First-principles data

At the r²SCAN+rVV10 level, the band of the skeletal bend at N bonded to two C and Hf (mixed with the skeletal bend at Hf bonded to N and four O; one mode per cell) at the reacting site after the step O-H* + (O)2Hf(NEtMe)2* → (O)3Hf(NEtMe)* + HNEtMe (earlier: Hf(NEtMe)4 binds at O-H and loses NEtMe as HNEtMe, then the grafted group loses NEtMe as HNEtMe to another O-H) on amorphous SiO2 with 4.1 OH per nm² (1.5 nm² cell) (remark: such values missed their lab check in r2SCAN+rVV10; one small patch, and a learned potential made the glass; the product may have lower forms) shows a harmonic normal-mode frequency of 431 1/cm and a harmonic freq. (deuterated, H → D) of 385 1/cm.
At the r²SCAN+rVV10 level, rearranged fluorinated m-HfO₂(-111) with surface F, after HF adsorption to a coverage of 6.1 nm⁻² (lateral cell area of 1.31 nm²) (remark: a rebuilt layer, which a real surface needn't reach; from a provisional projection) shows a mean ICOHP per F–Hf bond, added F with 1 Hf neighbours of -6.61 eV and a mean ICOBI per F–Hf bond, added F with 1 Hf neighbors of 0.76.
At the PBEsol ΔSCF on r²SCAN+rVV10 geometries level, an F atom (in C4F5; bonded to C; F-C 1.42 Å; one of 4 alike) of reacted hexafluorobutadiene (split into C4F5 (on Ni and Si) and F (on Si)) on bare NiSi(010), in the setting Pnma, whose b is the shortest axis (coverage 0.89 per nm²) (remark: not checked against measurements; the thin slab distorts; the surface is metastable, as it has a lower form; other products may be lower) shows a ΔE_B(F 1s) + Φ(adsorbate-free surface), relative to gaseous C₄F₆ F bonded to C at 1.31 Å of -4.24 eV.
At the r2SCAN meta-GGA level, an extra Co atom in organosilicate glass (SiCOH) with CH₂ as a quarter of its bridges (total charge -1, E_F halfway between the band edges, sample mean over cells with the metal at each cell's lowest-energy site) (remark: not checked against measurements; the glass is a bond-switching model) shows an E_sol vs. bulk Co of 4.18 eV and a solution energy (atomic Co reference) of -0.44 eV.